First-principles data

Within HSE06 ΔSCF on r²SCAN+rVV10 geometries, a Cl atom (bonded to Si, and to Hf of the surface; one of 2 alike) of intact adsorbed SiMe2Cl2 on OH-terminated amorphous HfO<sub>2</sub> (6.7 OH nm⁻²) (surface concentration Γ = 0.84 nm⁻²) (remark: its lab check passed, but had no case like this; one small patch, and a learned potential made the glass; at best metastable, as a reacted form is lower; a bond of the surface opens) is found to have a core-level Cl 2p3/2 binding energy (from the vacuum level of the adsorbate-free surface, calibrated to one measured line) of 202.91 eV.